β-Si3N4(0001) with 6.0 OH and 6.0 NH per nm², C atom (in C2H5Zn; bonded to 3 H and C) of the adsorbed product of the step O-H* + ZnEt2 → O-ZnEt* + C2H6, coverage 0.67 per nm² by r2SCAN ΔSCF on r2SCAN+rVV10 geometries (remark: its lab check passed, but had no case like this; the surface is metastable, as it has a lower form; the product may have lower forms) => core-level C 1s binding energy (from the vacuum level of the adsorbate-free surface, calibrated to one measured line) 290.04 eV
clean Rh(111) surface, C atom (bonded to 3 H and C; one of 2 alike) of intact adsorbed HNEt2, surface coverage 1.01 nm⁻² by PBEsol ΔSCF on r2SCAN+rVV10 geometries (remark: its lab check passed, but had no case like this) => core-level C 1s binding energy (from the Fermi level, calibrated to one measured line) 284.54 eV
amorphous SiO2 with 4.1 F atoms/nm², C atom (in C8H24MoN4; bonded to 3 H and N; one of 8 alike) of reacted Mo(NMe2)4 (inserted into a surface Si-O bond), surface coverage 0.69 nm⁻² by r2SCAN ΔSCF on r2SCAN+rVV10 geometries (remark: its lab check passed, but had no case like this; one small patch, and a learned potential made the glass; the surface is metastable, as it has a lower form; other products may be lower) => core-level C 1s binding energy (from the vacuum level of the adsorbate-free surface, calibrated to one measured line) 290.59 eV
dimerized Si(100) (2×1) with a monolayer of F, one on each dimer atom, C atom (in C9H17N2Zr; bonded to 3 H and N; one of 4 alike) of reacted ZrCp(NMe2)3 (split into C9H17FN2Zr (with F from the slab, on F) and C2H6N (on Si)), surface coverage 0.85 nm⁻² by r2SCAN ΔSCF on r2SCAN+rVV10 geometries (remark: its lab check passed, but had no case like this; other products may be lower) => core-level C 1s binding energy (from the vacuum level of the adsorbate-free surface, calibrated to one measured line) 291.20 eV